Simulation summary

polar orthorhombic (Pca21) HfO2 with W on 12.5% of the cation sites and compensating vacancies on 6.25% of the cation sites, stress-free, one quasi-random Hf26W4O64 cell, lowest unconstrained path found for polarization reversal in 32 formula units
functional: PBEsol
remark: not checked against measurements; the path passes a structure below both polar states; the saddle is unconfirmed
energy barrier for polarization reversal: 22.1 meV per formula unit

amorphous In-Zn-O with In:Zn = 5:1, O atom (bonded to 3 In; to 4 In without the defect; 3.20 Å from the defect) at interstitial H (charge -1; as H on metal; nearest metals In at 1.9 Å, In at 2.0 Å, In at 2.7 Å, In at 2.9 Å and In at 3.4 Å)
functional: HSE06 on r²SCAN geometries
remark: such values missed their lab check; a learned potential made the glass; usually not the lowest form at this charge; includes a lasting rearrangement of the glass
nuclear quadrupole coupling constant C_Q of ¹⁷O: 4.04 MHz

gas-phase dissociation tBuCHO → (CH3)3CCO + H, parent molecule: 2,2-dimethylpropanal
functional: r²SCAN-D4//ωB97X-D3(BJ)
remark: not checked against measurements
D_0: 3.61 eV

amorphous InGaZnO4 of low density (4.75 g/cm³), O atom (bonded to 1 In and 2 Ga at 1.81 to 2.14 Å), defect-free, quenched sample 3
functional: r²SCAN with semicore states
remark: such values missed their lab check; a learned potential made the glass
nuclear quadrupole coupling constant C_Q of ¹⁷O: 5.30 MHz

hydroxylated (-111) face of monoclinic-phase ZrO2 bearing 4.5 bridging OH groups per square nanometer, C atom (bonded to O and 2 C, and to O of the surface) of intact adsorbed acetylacetone (enol), coverage 0.75 per nm²
functional: PBEsol ΔSCF on r²SCAN+rVV10 geometries
remark: not checked against measurements; at best metastable, as a reacted form is lower; a bond of the surface opens
C 1s photoelectron peak shift on the binding-energy scale, measured from C bonded to O and 2 C in Hacac vapour with heavy neighbours 1.25, 1.43 and 1.50 Å away: 0.03 eV

adlayer of Cp on Mo(111), 1.55 nm² cell
functional: r²SCAN+rVV10//rev-vdW-DF2
remark: not checked against measurements
mean energy of formation per adsorbate from CH4(g) and H2(g) at 0.6 per nm²: 4.15 eV
mean energy of formation per adsorbate from CH4(g) and H2(g) at 1.3 per nm²: 4.33 eV
mean energy of formation per adsorbate from CH4(g) and H2(g) at 1.9 per nm²: 4.41 eV
mean energy of formation per adsorbate from CH4(g) and H2(g) at 2.6 per nm²: 4.55 eV
mean energy of formation per adsorbate from CH4(g) and H2(g) at 3.9 per nm²: 4.91 eV
mean energy of formation per adsorbate from CH4(g) and H2(g) at 4.5 per nm²: 5.22 eV

intermediate in the gas-phase formation of Sc(C2H5)Cl2 and Al(C2H5)2Cl from ScCl3 and Al(C2H5)3 via ligand exchange, singlet, with both the old and the new bonds
functional: ωB97M-V//ωB97X-D3(BJ)
remark: not checked against measurements
enthalpy relative to the separated reactants at 298 K: -150.9 kJ mol⁻¹

pristine W(110), reaction [C4H10O3P]H* + MoCl5 → [C4H10O3P]MoCl4* + HCl at a full inhibitor layer of butylphosphonic acid (bound by BuPO3H2 → PC4H10O3* + ½ H2; 5.4 per nm²), 1.48 nm² cell
functional: optB88-vdW//r²SCAN+rVV10
remark: not checked against measurements
overall energy change of reaction from isolated reactants to isolated products: 0.53 eV

amorphous SiO2 surface bearing 4.1 OH groups per nm², reaction O-H* + Ru(EtCp)2 → O-Ru(EtCp)* + EtCpH (Ru(EtCp)2 = bis(ethylcyclopentadienyl)ruthenium) at a full inhibitor layer of bis(dimethylamino)dimethylsilane (bound by SiMe2(NMe2)2 + H* → SiC4H12N* + C2H7N; 2.1 per nm²), 1.45 nm² cell, gas at 10 Pa
functional: transition-state theory on optB88-vdW//r²SCAN+rVV10
remark: not checked against measurements; one patch of a glass that a learned potential made; the slab has a lower form; with estimated vibrations
log10(net TOF / s⁻¹) at 150 °C, without competing reactions: -27.2
log10(net TOF / s⁻¹) at 250 °C, without competing reactions: -22.6
log10(net TOF / s⁻¹) at 350 °C, without competing reactions: -19.5

hexagonal BN, Pd_i, with the pure elements as reservoirs
functional: rev-vdW-DF2 with HSE06 band edges
remark: a lower state may be missing; not checked against measurements
formation energy (E_F = E_g/2): 2.95 eV
stable charge state q at midgap E_F: 0.00 e

[BaCl(OH)(H2O)7] dissolved in water, distorted tricapped trigonal prismatic, singlet
functional: B3LYP-D4/C-PCM with no outer waters
r(O–H) for the most positive H: 0.970 Å
zero-point energy (ZPE): 470.3 kJ mol⁻¹
co-ordination number of the barium centre: 9

gaseous SnI3, name: tin triiodide
functional: r²SCAN-D4//ωB97X-D3(BJ)
remark: not checked against measurements
vertical IE: 8.19 eV
adiabatic ionization potential: 7.77 eV
adiabatic electron affinity: 3.77 eV

monoclinic HfO2, In_Hf, charge 0, spin 1/2, about C1 symmetry, nucleus: Hf with 7 O at 2.03 to 2.27 Å, 4.68 Å from the atom with the most spin
functional: HSE06
remark: a lower, rearranged state exists; the isotropic part lacks core polarization
Hf-177 isotropic HFCC: 7.40 MHz
¹⁷⁷Hf anisotropic hyperfine parameter b (A∥ = a + 2b): 0.88 MHz

Ge-doped zinc-blende AlN (18.8% of cation sites) with 6.25% compensating cation vacancies, stress-free, one quasi-random Al36Ge9N48 cell
functional: HSE06 on r²SCAN+rVV10 geometries
remark: not checked against measurements
energy relative to the wurtzite phase: 61.2 meV per formula unit

amorphous TiO2 surface bearing 4.1 OH groups per nm², H2O adsorbed on a full inhibitor layer of ethanol (bound by EtOH + OH* → C2H5O* + H2O; 4.1 per nm²), 1.46 nm² cell
functional: ωB97M-V//r²SCAN+rVV10
remark: r2SCAN+rVV10 missed its lab check on layers' densities and losses; one patch of a glass that a learned potential made
molecular E_ads, negative for exothermic adsorption: -0.84 eV

Si0.5Ge0.5(100)-(2×1), with one H on each dimer atom, SiH4 adsorbed, 1.22 nm² cell, gas at 10 Pa
functional: transition-state theory on rev-vdW-DF2//r²SCAN+rVV10
remark: not checked against measurements; one random arrangement of the alloy
base-10 logarithm of the equilibrium fractional coverage of the intact adsorbate at 250 °C, without reactions: -8.3